Calculated properties

* GeSc2Te4 (I-4m2), (100) surface, 11.6 Å film: r2SCAN meta-GGA EA 4.21 eV
* AgBC4P4 (P-43m): r2SCAN meta-GGA computed Eg 3.25 eV
* Ru4CoAu4 (I4/mmm): HSE06 hybrid DFT (remark: doubtful) alloy formation enthalpy from the I4/mmm parent compounds Ru4Au5 and Ru4Co5 -91.60 meV atom⁻¹
* TiRh2Sn (I4/mmm): GGA-PBEsol (remark: without LO-TO splitting) highest phonon wavenumber at q = 0 (without LO–TO splitting) 253 cm^-1
* Fe3NiN (Pm-3m): GGA-PBEsol density of states within about 0.4 eV of the Fermi energy 1.114 states/eV per atom, spin polarisation in the vicinity of the Fermi level -43.17 %, G_VRH 74.84 GPa, Young's modulus (Voigt–Reuss–Hill average) 193.0 GPa, elastic modulus C11 286.4 GPa, elastic modulus C12 86.13 GPa
* Sc2Co2Si (Immm), (100) surface, 7.5 Å film: GGA-PBEsol density of states within about 0.2 eV of the Fermi energy 0.965 states/eV per atom
* SrCoNiP2 (I-4m2), (100)-oriented surface, 7.6 Å thin film: HSEsol computed Eg 0.00 eV
* Tl2RuCl2Br4 (C2/m), (110)-oriented surface, 22.6 Å thin film: SevenNet-l3i5 (machine-learned potential) surface formation energy 0.03 J/m^2